{"compound": "Al(EtCp)(CH3) adsorbed on Al/Ni-terminated NiAl(110)", "method": "rev-vdW-DF2", "minimum adsorbate–surface Al–Ni distance [Å]": 2.41, "d_min(Al_ads-Al_surf) [Å]": 2.91, "longest intra-adsorbate Al-C bond length [Å]": 2.27, "longest C-C bond length in the adsorbate [Å]": 1.53}